Simulation summary

LiCuNpSe₃ (space group Cmcm, No. 63) by r²SCAN => average volume per atom 22.9 A^3/atom
ordered Sr₀.₅Ca₁.₅MnO₄ (space group P4mm, No. 99) by r²SCAN+U => average volume per atom 11.8 A^3/atom